Computed values

Formula  System  Theory  Remark  Harmonic wavenumber [cm-1]
amorphous SiO2 with 4.1 OH per nm²  band of the Si-C stretch of CH2 bonded to C and Si (mixed with the skeletal bend at Si bonded to C, two Cl and O; one mode per cell) at the reacting site after the step O-H* + Si(nPr)Cl3 → O-Si(nPr)Cl2* + HCl, 1.5 nm² cell  rev-vdW-DF2  such values missed their lab check in r2SCAN+rVV10; one small patch, and a learned potential made the glass; the product may have lower forms  764
Si(100)-(2×1) with 0.5 ML OH and 0.5 ML H (one of each on every dimer, OH all on one side of the row)  gain peak (mostly the O-H stretch of OH bonded to Hf and Si) in the infrared difference spectrum (after less before, reacting groups only, field normal to the surface, 20 cm-1 line width) of the step O-H* + HfCl4 → O-HfCl3* + HCl, cell covering 1.2 square nanometres  r2SCAN+rVV10  the product may have lower forms  3684